RuCl2(CO) on the Al/Ru-terminated (110) surface of RuAl / rev-vdW-DF2 / adsorbate Ru–C bond length: 1.96 Å / adsorbate C–O bond length: 1.24 Å / longest Ru-Cl bond length in the adsorbate: 2.48 Å
perovskite cell of 8 CaTiO3 units with co-substitution of 2 Ca by Nd and 2 Ti by Al, one quasi-random cell, stress-free, space group Pm, pseudocubic axes a ≤ b ≤ c, single domain at 0 K and fixed strain / DFT (LDA) (remark: the same calculation in r2SCAN+rVV10 missed its lab check; the perovskite cell's tilts and polarity may come from its cation order; the cell is polar, so this may be a frozen ferroelectric's response; r2SCAN+rVV10 overestimates undoped CaTiO3's permittivity) / effective k value along a over ±1 MV/cm: 83.7 / a-axis polarisation induced by a field of 1 MV/cm: 7.32 μC/cm² / energy stored per unit volume at 1 MV/cm in the a direction: 3.32 J/cm³
short-circuited IrO2(110)/P4mm-PbTiO3(001)/IrO2(110) heterostructure with O-terminated IrO2 at both interfaces, 11 cation planes thick, ending in TiO2, rutile IrO2 strained to fit the film, abrupt single-domain model / LDA on r²SCAN+rVV10 geometries (remark: the same calculation in HSE06 missed its lab check; an electrode reconstructed; a band edge is near the Fermi level in r2SCAN+rVV10, so carriers may spill into the film) / electron Schottky barrier height with polarization pointing away from the interface: 1.37 eV / electron Schottky barrier height with polarization pointing toward the interface: 0.93 eV / hole injection barrier at the electrode from which the polarization points away: 0.23 eV / hole barrier height for polarization directed toward the interface: 0.67 eV
polar Pca2₁ phase of HfO2 with 6.25 cat.% Sr and compensating vacancies on 3.12% of O sites, (001) film at -2% biaxial strain, one quasi-random Hf30Sr2O62 cell, uniform polarization reversal with the polar and spacer layers swapping roles / DFT (LDA) (remark: not checked against measurements) / ferroelectric switching energy barrier: 76.5 meV per formula unit / energy of the switched state referenced to the as-built state, dopants staying on the same sites: 68.9 meV per formula unit / P_s along c (ΔP/2): 53.8 μC/cm²
amorphous 3:1:1 indium-gallium-zinc oxide, Ga atom (bonded to 4 O; 2.36 Å from the defect) at interstitial H (charge -1; as a hydroxyl; nearest metals Ga at 2.4 Å, Zn at 2.5 Å, In at 2.6 Å, In at 2.8 Å and In at 2.9 Å) / DFT (r2SCAN) (remark: not checked against measurements; a learned potential made the glass; it may ionize in a larger cell; metals trap two of the electrons, and in HSE06 such forms are almost never as stable as charge +1; includes a lasting rearrangement of the glass; without the cell's charged background, about 0.2 eV higher per unit of positive charge; with the core hole its sign may differ) / initial-state ΔBE(Ga 1s) vs. the Ga mean in the defect-free film: 0.36 eV / initial-state ΔBE(Ga 1s) vs. the same atom without the defect: 0.36 eV
α-quartz GeO2, Y_Ge-F_O complex, charge +1, spin 1/2, about C1 symmetry, nucleus: Y with 5 O at 2.00 to 2.76 Å and 1 F at 2.19 Å, part of the defect, 2.63 Å from the atom with the most spin / hybrid DFT (HSE06) / site spin magnetisation (Voronoi-cell integration): -0.005 electrons / PAW-sphere s spin population of the atom: -0.001 electrons / p-orbital spin population in the atom's PAW sphere: -0.002 electrons / d-projected spin magnetization within the atom's PAW sphere: -0.006 electrons
reaction Ir(CH2CHCHCH2)(Cp)* → Ir(CH2CHCHCH2)* + (Cp)* on Ir(111) precovered with 5.6 CO per nm², 1.61 nm² cell / harmonic transition-state theory on r²SCAN+rVV10//rev-vdW-DF2 (remark: the same calculation in rev-vdW-DF2 missed its lab check on clean surfaces' barriers; the saddle is mainly another motion than the bond's breaking; may be too fast, as any rise to the separated fragments isn't counted) / 200 °C forward rate constant, log10(k/s⁻¹): 4.3 / 300 °C forward rate constant, log10(k/s⁻¹): 5.5 / 400 °C forward rate constant, log10(k/s⁻¹): 6.4
otherwise H-covered Si(110), band of the bend of SiH bonded to Ge and two Si (mixed with the bend of SiH bonded to three Si; 3 modes per cell) beside the reacting site before the step SiH2Cl2(g) → SiHCl2* + H* (at two bonded surface atoms (bare Ge and bare Ge)), 1.3 nm² cell / r²SCAN+rVV10 (remark: not checked against measurements) / IR intensity per cell with the field normal to the surface: 2.5 km/mol
amorphous SiBCN with 8 at.% H (Si28B24N54C8H10 model), reaction Si-N + CH3OH → Si-OCH3 + H-N of one molecule with one Si-N bond, at one 1.79 Å bond picked as typical, with the attacked Si bonded to 4 N, and the leaving N to 3 Si at angles of 114° and 132° to the bond / PBE0-D3(BJ) on r²SCAN+rVV10 geometries (remark: the glass is a bond-switching model; this glass's gap and easiest reactions may be those of defects; the attacked bond doesn't fully break) / computed Γ-point band gap of the cell at the transition state: 4.09 eV / computed product-state energy gap of the cell at the Gamma point: 4.18 eV
a free-standing (111) film of 5 cation layers cut from non-polar orthorhombic (Pbcn) Hf0.5Zr0.5O2, indexed on a 4.9 × 5.7 × 5.2 Å cell, Hf and Zr in alternate planes, with 2 × (O replaced by 2 F) on each face per 48 Å² cell / r²SCAN+rVV10 (remark: not checked against measurements) / relaxation of the metal-layer spacing d_1,2 compared with the bulk crystal (first layer on the side with the higher vacuum energy level): 0.7 % / relaxation of the metal-layer spacing d_2,3 compared with the bulk crystal (first layer on the side with the higher vacuum energy level): 0.2 % / relaxation of the metal-layer spacing d_3,4 compared with the bulk crystal (first layer on the side with the higher vacuum energy level): 0.2 % / relaxation of the metal-layer spacing d_4,5 compared with the bulk crystal (first layer on the side with the higher vacuum energy level): 0.6 %
V2N (P-31m, #162), vacancy-assisted Zr migration, on V's site, paired with a vacancy of V / DFT (r2SCAN) / QTAIM (Bader) net atomic charge of Zr at the saddle point: 1.43 e / magnetic moment of Zr at the transition state: 0.01 μ_B / V_rel (saddle point): 5.3 Å³ / nearest zirconium-nitrogen distance at the transition state: 2.10 Å
MgO (Fm-3m), B on Mg's site next to a vacancy of Mg, charge -1 / DFT (r2SCAN) (remark: such values missed their lab check) / initial-state O 1s core-level shift (CLS) in binding energy vs. pristine bulk, mean over 2 atoms 3.6 Å from the defect centre: -1.10 eV
low-density amorphous structure of InGaZnO4 at 5.24 grams per cubic centimetre, Zn atom (neighbours O at 1.94, 1.95, 1.96 and 2.07 Å; nearest metal Ga at 2.63 Å; 4.95 Å from the defect) at an O vacancy holding one H (charge 0; as H on metal; the missing O was bonded to 2 In and 1 Ga; nearest metals Ga at 2.0 Å, In at 2.3 Å, In at 2.9 Å, Ga at 3.0 Å and In at 3.5 Å) / DFT (r2SCAN) (remark: a learned potential made the glass; it may ionize in a larger cell; this form is never the stable one in HSE06) / integrated s spin density within the atom's PAW sphere: 0.006 electrons / p-orbital spin population in the atom's PAW sphere: 0.004 electrons / local d spin magnetization in the PAW sphere: 0.010 electrons
Ge dangling bond (backed by three O) with B in place of the Ge near the interface of GeO2 on Ge(001), 3.6 Å into the amorphous GeO2 from interface 2 / hybrid DFT (HSE06) (remark: one site in one model; a nearby site is lower; a lower state of another sort isn't counted; not checked against measurements) / passivation reaction energy (negative if exothermic) exchanging atoms with α-rhombohedral B and Ge (Fermi level at mid-gap of Ge): -3.57 eV
AlSb (F-43m, #216), Si_Sb substitutional defect at a 30° Shockley partial with Al core, Burgers vector 1/6⟨112⟩, line along ⟨110⟩, glide plane (111), core structure: glide set, with its core atoms paired along the line, one defect per 17.5 Å of line / HSE06 on r²SCAN geometries (remark: not checked against measurements; includes the potential of a charged line, which depends on the cell) / charge transition level ε(+1/-1) at the dislocation core, relative to the bulk VBM: 0.58 eV
anatase TiO2(001) hydroxylated to 4.7 terminal OH groups/nm², surface O atom (bonded to Ti, and to Ta of the adsorbate; accepting an H bond from O; 0.3 Å above the adsorbate-free surface's top heavy atom) beside reacted Ta(NMe2)5 (turned into C10H31N5Ta (with H from the slab, on O)), coverage 0.78 per nm² / PBEsol ΔSCF on r²SCAN+rVV10 geometries (remark: its lab check passed, but had no case like this; the real surface's full reconstruction is left out; other products may be lower) / O 1s core-level binding energy (CLBE, from the surface's pre-adsorption vacuum level, aligned to one measured peak): 535.41 eV / ΔE_B(O 1s) relative to the substrate line: -0.28 eV
zinc-blende GaAs, B_Ga-As_Ga complex, charge +2, Cs symmetry, local vibrational mode: the 3rd highest of 3 / DFT (r2SCAN) / harmonic vibrational wavenumber: 446 cm^-1 / harmonic wavenumber for a supercell of 64 lattice sites with single-k-point sampling: 439 cm^-1 / harmonic wavenumber ν̃ after ¹¹B → ¹⁰B isotope substitution of the defect boron atom: 466 cm^-1
2-atom bismuth cluster on oxygen-covered W(110) (1/2 monolayer, three-fold hollows, 2×1), lowest form found, unreacted with the surface / RPBE (remark: the same calculation in r2SCAN+rVV10 missed its lab check) / average adatom–adatom binding energy per atom of the cluster, isolated-adatom reference (positive = attractive): -0.03 eV / E_(N−1) + E_1 − E_N (adsorbed clusters and isolated adatom): -0.06 eV / average binding energy per atom of the supported cluster, free-atom reference (positive = bound): 2.30 eV
ordered In0.25Al0.75As (P-43m, #215), point defect Ti_i, an ordered alloy, with the pure elements as reservoirs / rev-vdW-DF2 with HSE06 band edges (remark: a lower state may be missing; not checked against measurements) / defect formation enthalpy with the Fermi energy at midgap: 1.75 eV / preferred defect charge q with the electron chemical potential at mid-gap: 1 e
monoclinic ZrO2 (P21/c), Ca on Zr's site next to Ti on Zr's site, in its lowest form at each charge / hybrid DFT (HSE06) (remark: the pair may not be bound; the supercell may bias an open shell's anisotropy; not checked against measurements) / linear strain dependence of the formation energy under in-plane biaxial tension on (001), defect charge -3, Fermi level pinned at the valence band edge: -222 meV/% / strain derivative of the defect formation energy under uniaxial tension along [100], charge state -3, Fermi level at the VBM: -147 meV/%
TiSi2 (P6222), C40 structure, in shear on (0001) along [01-10], other stresses relaxed / DFT (r2SCAN) / true shear stress τ at γ = 21%: 14.1 GPa / true shear stress τ at γ = 23.5%: 15.0 GPa / true shear stress τ at γ = 24.5%: 15.0 GPa / true shear stress τ at γ = 25.4%: 14.6 GPa / true shear stress τ at γ = 26.2%: 14.0 GPa / true shear stress τ at γ = 28%: 13.9 GPa
OH-terminated α-cristobalite SiO2(101) with 4.9 single Si-OH groups per nm², band of the Mo-O stretch of O bonded to Mo (mixed with the Si-O stretch of O bonded to Mo and Si; the lower in wavenumber of 2 such; one mode per cell) at the reacting site after the step O-MoOCl3* + H → O-MoOCl2* + HCl (earlier: MoOCl4 binds at O-H and loses Cl as HCl), 1.6 nm² cell / DFT-PBEsol (remark: such values missed their lab check in r2SCAN+rVV10; the product may have lower forms) / ω_harm: 985 cm^-1
surface reaction N2O(ads) → NO(ads) + N(ads) on Mo(110) precovered with 2.3 ethylcyclopentadienyl groups per nm², 1.75 nm² cell / harmonic transition-state theory on RPBE//rev-vdW-DF2 (remark: an adsorbed state may be short-lived; it may split as it lands) / 200 °C forward rate constant, log10(k/s⁻¹): 7.6 / 300 °C forward rate constant, log10(k/s⁻¹): 8.6 / 400 °C forward rate constant, log10(k/s⁻¹): 9.3
NiSi (Pnma), randomly placed Ti atoms on Ni sites, 3.1 per 100 lattice sites, or 6% of the Ni sites / DFT-PBEsol / crystal density: 5.92 g cm⁻³ / volume dilatation referred to a perfect lattice of as many sites (uncertain by no less than 0.5 percentage points): 2.1 %